{"formula": "BaPtGe2", "sg": "R-3m, rhombohedral", "xc": "TM", "remark": "doubtful: it includes the strain energy of another functional's geometry", "enthalpy of formation [eV per atom]": -0.7}
{"formula": "Sc3Pd2Sn4", "sg": "P-6", "xc": "rev-vdW-DF2", "enthalpy of formation [eV per atom]": -0.5}
{"formula": "Sc4Al2O", "sg": "I4/mmm, tetragonal", "xc": "DFT (r2SCAN)", "enthalpy of formation [eV per atom]": -1.2}
{"formula": "LiMn3O6", "sg": "C2/m", "xc": "DFT (r2SCAN)", "enthalpy of formation [eV per atom]": -2.1}